Simulation summary

cubic Ir3Si (Fm-3m, cubic); LDA; DOS near E_F (about ±0.2 eV) 1.586 states/eV per atom; mean carrier speed at the Fermi energy 2.132 10⁵ m/s
tetragonal WCo2Zn (P4/mmm, tetragonal), -2.4% isotropic strain within the (001) plane; LAK; DOS near E_F (about ±0.2 eV) 0.555 states/eV per atom; mean carrier speed at the Fermi energy 4.946 10⁵ m/s
CoAl2 (I4/mmm), on the lattice of RuAl2; mTASK; DOS near E_F (about ±0.2 eV) 0.100 states/eV per atom; degree of spin polarisation around E_F 90.97 %; maximum site-projected spin moment 1.210 μ_B
Ti3Mo5 (Imm2); BEEF-vdW; DOS near E_F (about ±0.2 eV) 1.182 states/eV per atom
monoclinic AuPTe (Cm, monoclinic), uniaxial strain ε = -2.4% along [010]; PBEsol (remark: doubtful: the k-mesh, or the interpolation on it, may be too coarse); DOS near E_F (about ±0.2 eV) 0.315 states/eV per atom
trigonal ordered SnS1.5Te0.5 (P3m1, trigonal), uniaxial strain ε = +3% along [1-100]; PBEsol+D3(BJ); DOS near E_F (about ±0.2 eV) 0.251 states/eV per atom
orthorhombic Ti3Pd2PtGe2Si (Amm2, orthorhombic), uniaxial strain ε = +3% along [001]; OFR2; DOS near E_F (about ±0.2 eV) 0.480 states/eV per atom
tetragonal U2N2Te (I4/mmm, tetragonal), shear strain of +5.4% between the [100] and [001] directions; PBEsol+SOC; DOS near E_F (about ±0.2 eV) 1.557 states/eV per atom; maximum site-projected spin moment 1.562 μ_B; maximum absolute site-resolved orbital moment m_orb 1.739 μ_B
hexagonal HfAuGa (P-62m, hexagonal), lattice parameters set to HfRhGa values; PBEsol; DOS near E_F (about ±0.2 eV) 0.548 states/eV per atom; G_H 55.11 GPa; polycrystalline Young's modulus (Hill) 152.1 GPa; C11 303.5 GPa; C12 182.8 GPa; C13 194.7 GPa
MnCoZn2 (I4/mmm), at 3 GPa; PBEsol; DOS near E_F (about ±0.2 eV) 0.559 states/eV per atom; mean carrier speed at the Fermi energy 4.214 10⁵ m/s; degree of spin polarisation around E_F -37.69 %; G_H 59.04 GPa; polycrystalline Young's modulus (Hill) 157.8 GPa; C11 195.2 GPa
tetragonal Ta2NbRu3 (P4/mmm, tetragonal); PBEsol; DOS near E_F (about ±0.2 eV) 0.760 states/eV per atom
orthorhombic FeNi5 (Cmmm, orthorhombic), +4.5% strain along [001], no Poisson relaxation; r2SCAN; DOS near E_F (about ±0.2 eV) 0.718 states/eV per atom; degree of spin polarisation around E_F -58.84 %; maximum site-projected spin moment 3.143 μ_B